DFT results

Compound & Symmetry & System & Functional & Remark & Result \\
\hline
Cu1 Ga1 Ir1 V1 & - & film, in (110) orientation,, thickness ~10 Å, Au replacing the outermost Cu atoms & r²SCAN & doubtful: a missing or small moment may come from starting with too little spin, or none & D(E) averaged from about 0.2 eV below to about 0.2 eV above E_F 0.730 states/eV per atom \\
Ca2 Pt3 Rh1 & R-3m & gold dopant on a platinum site (Au_Pt), 1 out of 12 & LDA & doubtful: it includes the strain energy of another functional's geometry & substitutional energy 0.6 eV \\